crystal	symmetry	case	functional	result	experimental value
Co$_5$Fe$_9$Mn$_2$	P4/mmm, no. 123	Ni substituting for Co (NiCo) (site 3 of 3), 1 of 10 replaced	GGA-PBEsol	cell parameter a 5.617 Å; c 5.554 Å; mean dopant-site bond length (CN = 8) 2.441 Å; relative change in mean atomic volume -0.009 %	-
Hf2TiSe6	-	Sb substituting for Ti in a sheet, 1 in 4	r²SCAN	cell parameter a 6.479 Å; vertical distance between the top and bottom atoms 3.152 Å; mean dopant-site bond length (CN = 6) 2.751 Å; change in the in-plane area per atom 1.610 %	-
HfO2	P42/nmc	-	r²SCAN	cell parameter a 3.561 Å; c 5.173 Å; ρ 10.66 g/cm³; mean nearest-neighbour (NN) spacing 2.051 Å; minimum nearest-neighbour distance 2.051 Å	HfO2 (phase not stated): density = 10.108 g/cm³ (X-ray diffraction)
AlAg$_2$	P2/m, no. 10	Mg substituting for Ag (MgAg) (next to 10 Ag and 2 Al), 1 of 16 replaced	r²SCAN	cell parameter a 4.976 Å; lattice parameter b 2.878 Å; c 7.132 Å; mean dopant-site bond length (CN = 12) 2.876 Å; relative change in mean atomic volume 0.144 %	-
ordered HfSnS$_{1.5}$Se$_{2.5}$	P3m1, no. 156	Br substituting for Se (BrSe) (site 3 of 5), 1 of 15 replaced	r2SCAN+D3(BJ)	cell parameter a 3.732 Å; c 24.52 Å; mean dopant-site bond length (CN = 3) 2.817 Å; relative change in mean atomic volume 0.033 %	-
Hf6VCN6	I4/mmm	F substituting for N (site 1 of 3), 16.7% F	r²SCAN	cell parameter a 3.128 Å; c 34.67 Å; mean dopant-site bond length (CN = 6) 2.678 Å; relative change in mean atomic volume 6.760 %	-
ordered Ga$_{0.4}$Al$_{0.6}$As$_{0.2}$Sb$_{0.8}$	P1, no. 1	-	r²SCAN	cell parameter a 4.290 Å; lattice parameter b 6.053 Å; c 11.35 Å	-
HgZn3Te4	P1	Sb substituting for Te (site 4 of 4), 1 in 16	r²SCAN	cell parameter a 4.374 Å; lattice parameter b 7.621 Å; c 7.635 Å; mean dopant-site bond length (CN = 4) 2.616 Å; relative change in mean atomic volume -0.371 %	-
3R-CuLaO$_2$	-	-	HSE	cell parameter a 3.835 Å; c 17.03 Å	a = 3.833, c = 17.092 Å (delafossite)
blue gold (In$_2$Au)	-	Ag substituting for In (AgIn), 12.5% Ag-doped	r²SCAN	cell parameter a 6.528 Å; mean dopant-site bond length (CN = 4) 2.850 Å; relative change in mean atomic volume -1.682 %	-
Au$_2$RuY$_3$	P4/mmm, no. 123	-	r²SCAN	cell parameter a 3.500 Å; c 10.70 Å	-
V$_2$Sc$_2$O$_7$	C2/m, no. 12	Mn substituting for Sc ($\mathrm{Mn_{Sc}}$), 1 of 6 replaced	r²SCAN	cell parameter a 6.249 Å; lattice parameter b 8.903 Å; c 5.079 Å; mean dopant-site bond length (CN = 6) 2.129 Å; relative change in mean atomic volume -0.502 %	-